First-principles data

| crystal | system | method | remark | result |
|---|---|---|---|---|
| CH3I on Si-terminated C54-TiSi2(111) | - | rev-vdW-DF2 | - | change in zero-point vibrational energy (ZPVE) upon adsorption 0.01 eV; net Bader charge of the adsorbate 0.00 e; adsorbate-induced work function change, one adsorbate per 1.36 nm² -0.45 eV; upper end of the adsorbate's harmonic vibrational spectrum 3106 cm⁻¹ |
| Al(acac)Cl2 adsorbed on Al/Rh-terminated RhAl(110) | acac: acetylacetonate | rev-vdW-DF2 | - | change in zero-point vibrational energy (ZPVE) upon adsorption -0.02 eV; net Bader charge of the adsorbate -1.23 e; adsorbate-induced work function change, one adsorbate per 1.77 nm² -0.16 eV; upper end of the adsorbate's harmonic vibrational spectrum 3034 cm⁻¹ |
| CO2 on Al-terminated Al3Ta(110) | - | rev-vdW-DF2 | - | change in zero-point vibrational energy (ZPVE) upon adsorption 0 eV; net Bader charge of the adsorbate -1.72 e; adsorbate-induced work function change, one adsorbate per 1.4 nm² 0.38 eV; upper end of the adsorbate's harmonic vibrational spectrum 1231 cm⁻¹ |
| Al(CH3)2F/Rh(111) | - | rev-vdW-DF2 | some starts fell apart, so it may be short-lived | change in zero-point vibrational energy (ZPVE) upon adsorption 0.01 eV; net Bader charge of the adsorbate 0.73 e; adsorbate-induced work function change, one adsorbate per 1.01 nm² -0.14 eV; upper end of the adsorbate's harmonic vibrational spectrum 3005 cm⁻¹ |
| Hdmap adsorbed on Ni-terminated δ-Ni2Si(100) (axes b < a < c) | Hdmap: 1-dimethylamino-2-propanol | rev-vdW-DF2 | - | change in zero-point vibrational energy (ZPVE) upon adsorption 0.08 eV; net Bader charge of the adsorbate 0.11 e; adsorbate-induced work function change, one adsorbate per 1.05 nm² -1.51 eV; upper end of the adsorbate's harmonic vibrational spectrum 3606 cm⁻¹ |
| C2H4 on the Co/Si-terminated (110) surface of CoSi2 | - | rev-vdW-DF2 | - | change in zero-point vibrational energy (ZPVE) upon adsorption 0.06 eV; net Bader charge of the adsorbate -1.17 e; adsorbate-induced work function change, one adsorbate per 1.21 nm² -0.28 eV; upper end of the adsorbate's harmonic vibrational spectrum 2976 cm⁻¹ |
| CO/Mo(110) | - | rev-vdW-DF2 | - | change in zero-point vibrational energy (ZPVE) upon adsorption 0.04 eV; net Bader charge of the adsorbate -0.95 e; adsorbate-induced work function change, one adsorbate per 1.12 nm² 0.19 eV; upper end of the adsorbate's harmonic vibrational spectrum 1469 cm⁻¹ |
| (CH3)3CNH2/W(110) | - | rev-vdW-DF2 | - | change in zero-point vibrational energy (ZPVE) upon adsorption 0.03 eV; net Bader charge of the adsorbate 0.02 e; adsorbate-induced work function change, one adsorbate per 1.14 nm² -1.14 eV; upper end of the adsorbate's harmonic vibrational spectrum 3338 cm⁻¹ |
| Si(CH3)3(N(C(CH3)(NCH(CH3)2))(CH(CH3)2)) adsorbed on Co(0001) | - | rev-vdW-DF2 | - | change in zero-point vibrational energy (ZPVE) upon adsorption -0.05 eV; net Bader charge of the adsorbate -0.03 e; adsorbate-induced work function change, one adsorbate per 1.33 nm² -0.75 eV; upper end of the adsorbate's harmonic vibrational spectrum 3044 cm⁻¹ |
| SiH4 on Si-terminated Mo5Si3(110) | - | rev-vdW-DF2 | some starts fell apart, so it may be short-lived | change in zero-point vibrational energy (ZPVE) upon adsorption 0.03 eV; net Bader charge of the adsorbate -0.31 e; adsorbate-induced work function change, one adsorbate per 1.01 nm² -0.18 eV; upper end of the adsorbate's harmonic vibrational spectrum 2122 cm⁻¹ |
| HCHO adsorbed on Al-terminated γ-TiAl(110) | - | rev-vdW-DF2 | - | change in zero-point vibrational energy (ZPVE) upon adsorption 0.09 eV; net Bader charge of the adsorbate -1.60 e; adsorbate-induced work function change, one adsorbate per 1.37 nm² -0.18 eV; upper end of the adsorbate's harmonic vibrational spectrum 2963 cm⁻¹ |
| CH2CCH2 adsorbed on Mo/Si-terminated tetragonal MoSi2(110) | - | rev-vdW-DF2 | - | change in zero-point vibrational energy (ZPVE) upon adsorption 0.05 eV; net Bader charge of the adsorbate -1.54 e; adsorbate-induced work function change, one adsorbate per 1.25 nm² -0.20 eV; upper end of the adsorbate's harmonic vibrational spectrum 3070 cm⁻¹ |
| (CH3)3CNH2 on Si-terminated tetragonal WSi2(112) | - | rev-vdW-DF2 | - | change in zero-point vibrational energy (ZPVE) upon adsorption 0.07 eV; net Bader charge of the adsorbate -0.01 e; adsorbate-induced work function change, one adsorbate per 1.24 nm² -1.19 eV; upper end of the adsorbate's harmonic vibrational spectrum 3316 cm⁻¹ |
| Cu(iPr-amd) adsorbed on Cu(111) | iPr-amd: N,N'-diisopropylacetamidinate | rev-vdW-DF2 | - | change in zero-point vibrational energy (ZPVE) upon adsorption 0.03 eV; net Bader charge of the adsorbate -0.15 e; adsorbate-induced work function change, one adsorbate per 1.41 nm² -0.93 eV; upper end of the adsorbate's harmonic vibrational spectrum 3078 cm⁻¹ |
| SiH3OH adsorbed on Ru/Si-terminated CsCl-type RuSi(110) | - | rev-vdW-DF2 | - | change in zero-point vibrational energy (ZPVE) upon adsorption -0.01 eV; net Bader charge of the adsorbate 0.13 e; adsorbate-induced work function change, one adsorbate per 0.97 nm² 0.06 eV; upper end of the adsorbate's harmonic vibrational spectrum 3659 cm⁻¹ |
| adsorbed [Ir(acac)3] on the (211) surface of iridium | acac: acetylacetonate | rev-vdW-DF2 | - | change in zero-point vibrational energy (ZPVE) upon adsorption -0.02 eV; net Bader charge of the adsorbate 0.06 e; adsorbate-induced work function change, one adsorbate per 1.82 nm² -1.65 eV; upper end of the adsorbate's harmonic vibrational spectrum 3111 cm⁻¹ |